{"formula": "AgCu2La", "sg": "Cmcm", "xc": "r2SCAN", "shortest Cu–Cu bond length [Å]": 2.39, "minimum Cu–Ag interatomic distance [Å]": 2.59, "minimum La–Cu interatomic distance [Å]": 3.12}
{"formula": "LaLiO6SrTe", "sg": "F-43m", "xc": "r2SCAN+SOC", "depth of the split-off band below the valence-band maximum [eV]": 0.018, "valence-band spin splitting [meV]": 0.00, "SOC-induced conduction-band spin splitting [meV]": 0.00}
{"formula": "Cs2O6Rb3U", "sg": "C2/m", "xc": "r2SCAN", "electron effective mass [m0]": 4.60}
{"formula": "LaSSe2", "sg": "Cmcm", "xc": "r2SCAN+rVV10", "R at λ = 450 nm [%]": 47, "R at λ = 550 nm [%]": 61, "R at λ = 633 nm [%]": 70, "R at λ = 650 nm [%]": 70}
{"formula": "C32H34Cl4O6W2", "sg": "P-1", "xc": "r2SCAN+rVV10 shifted to the HSE06 gap", "refractive index in the long-wavelength limit": 1.89, "high-frequency dielectric constant ε_∞": 3.57, "589 nm refractive index": 2.00, "long-wavelength Δn": 0.268, "birefringence at 589 nm": 0.412, "Abbe no.": 8.0}
{"formula": "F6Fr2Pb", "sg": "P-3m1", "xc": "r2SCAN", "electron effective mass [m0]": 0.94}
{"formula": "Ir3La2Si4Ti", "sg": "P-4m2", "xc": "r2SCAN", "plasma frequency [eV]": 3.59, "root-mean-square Fermi velocity [×10⁵ m/s]": 3.56, "ρ_0λ product [×10⁻¹⁶ Ω m²]": 15.6, "plasma frequency along the direction where it is lowest [eV]": 1.99, "largest principal value of ω_p [eV]": 4.17, "ρ × λ (best axis) [×10⁻¹⁶ Ω m²]": 12.4}
{"formula": "Cl5K3Zn", "sg": "I4/mcm", "xc": "r2SCAN+rVV10", "m_h* (ab plane) [m0]": 5.0, "effective hole mass along the crystallographic c axis [m0]": 5.5}
{"formula": "Ca5Cu2Ir2O12", "sg": "P1", "xc": "r2SCAN", "atomic volume [Å³ per atom]": 13}
{"formula": "Sc2SeSn", "sg": "Pmmn", "xc": "HSE06", "computed E_gap with SO coupling [eV]": 0.00}
{"formula": "Ga5IrTi", "sg": "P4/mmm", "xc": "r2SCAN", "Bader volume averaged over Ti sites [Å^3]": 11.3, "Bader volume averaged over Ir sites [Å^3]": 21.8, "Bader volume averaged over Ga sites [Å^3]": 16.0}
{"formula": "Ba3Hf2S7", "sg": "I4/mmm", "xc": "r2SCAN+rVV10", "elastic shear modulus [GPa]": 37.0, "E [GPa]": 94.3, "ν": 0.27, "D_calc [g/cm3]": 5.26, "inverse volume compressibility [GPa]": 69.5, "universal elastic anisotropy (A_U)": 0.54}
{"formula": "Ag6Ba2Sr", "sg": "P6/mmm", "xc": "r2SCAN", "absorption cross section per particle volume (C_abs/V) for a small sphere immersed in water, 400 to 700 nm [μm²/μm³]": 34, "absorption cross section per particle volume (C_abs/V) for a small sphere immersed in water, 700 to 1350 nm [μm²/μm³]": 8.2}
{"formula": "YNi6Zn6", "sg": "Immm", "xc": "r2SCAN", "yttrium 4d density of states at the Fermi energy per eV per yttrium atom": 0.71, "nickel 3d density of states at the Fermi energy per eV per nickel atom": 0.52, "zinc 3d density of states at the Fermi energy per eV per zinc atom": 0.012}
{"formula": "C10H16O", "sg": "P21", "xc": "r2SCAN+rVV10", "mean Bader effective charge Q_B of C [e]": 0.10, "mean Bader effective charge Q_B of H [e]": 0.02, "mean Bader effective charge Q_B of O [e]": -1.22}
{"formula": "C8H12CoN2O4S", "sg": "Pmc21", "xc": "r2SCAN+rVV10", "linear pressure coefficient of E_g [meV/GPa]": -26.9, "computed change in band gap per unit volumetric strain [eV]": 0.91, "computed direct band gap deformation potential ∂E_g,dir/∂ln V [eV]": 0.91, "d ln M/d ln V": 0.01, "inverse volume compressibility [GPa]": 33.9}